Computed values

At the r²SCAN level, a vacancy–silicon defect pair (VO–SiLa) in hexagonal La2O3 (space group P-3m1) (charge state +3, on the O site with 6 La neighbors at 2.73 Å and the O site with 4 La neighbors at 2.37–2.45 Å) (remark: such values missed their lab check, which had only other elements) shows a ΔE_B(La 3d) w.r.t. perfect bulk (initial-state approx., 1 atom, 2.0 Å from defect center) of 0.29 eV, a ΔE_B(La 3d) w.r.t. perfect bulk (initial-state approx., 1 atom, 2.3 Å from defect center) of 0.41 eV, a ΔE_B(La 3d) w.r.t. perfect bulk (initial-state approx., 1 atom, 2.9 Å from defect center) of 0.19 eV, a ΔE_B(La 3d) w.r.t. perfect bulk (initial-state approx., 1 atom, 3.5 Å from defect center) of 0.34 eV, a ΔE_B(La 3d) w.r.t. perfect bulk (initial-state approx., 1 atom, 3.6 Å from defect center) of 0.62 eV and a ΔE_B(La 3d) w.r.t. perfect bulk (initial-state approx., 1 atom, 3.9 Å from defect center) of 0.55 eV.